r²SCAN+rVV10 run on Fe3Pt2Cu (Cmmm) finished: density = 13.13 g/cm³, energy above competing phases = 33 meV/atom, cohesive energy = 5.39 eV/atom, states at Fermi level = 0.47 per eV per atom